{"compound": "reaction [Ba(H2PO4)(H2O)7]⁺(aq) ⇌ [Ba(HPO4)(H2O)7](aq) + H⁺(aq)", "system": "ligand, in any protonation state: phosphate", "method": "r2SCAN-D4/SMD//B3LYP-D4 with 12 explicit outer waters", "remark": "the same calculation in ωB97M-V/SMD missed its lab check; the method's mean absolute error on like measurements is 2.6 log units", "pK_a at 25 °C": 4.5}
{"compound": "acid dissociation [Hf(C2H4NO2)2(OH)2(H2O)] ⇌ [Hf(C2H4NO2)2(OH)3]⁻ + H⁺ in water", "system": "ligand, in any protonation state: glycinate", "method": "PBE0-D3(BJ)/SMD//B3LYP-D4 with no outer waters and a literature proton hydration energy", "remark": "the same calculation in ωB97M-V/SMD missed its lab check; the method's mean absolute error on like measurements is 4.1 log units", "pK_a at 25 °C": 7.2}
{"compound": "solution-phase equilibrium [Te(C3H2O4)(OH)5]⁻ ⇄ [TeO(C3H2O4)(OH)4]²⁻ + H⁺ (solvent: water)", "system": "ligand, in any protonation state: malonate", "method": "PBE0-D3(BJ)/SMD//B3LYP-D4 with no outer waters and a literature proton hydration energy", "remark": "the same calculation in ωB97M-V/SMD missed its lab check; the method's mean absolute error on like measurements is 4.1 log units", "pK_a at 25 °C": 9.8}
{"compound": "aqueous equilibrium [Ce(C4H4O6)(H2O)6]⁺ + H2O ⇌ [Ce(C4H4O6)(OH)(H2O)6] + H⁺", "system": "ligand, in any protonation state: L-tartrate", "method": "ωB97M-V/SMD//B3LYP-D4 with 12 explicit outer waters", "remark": "this method missed its lab check; the method's mean absolute error on like measurements is 1.6 log units", "pK_a at 25 °C": 6.1, "standard reaction Gibbs energy at 25 °C [kJ/mol]": 34.5}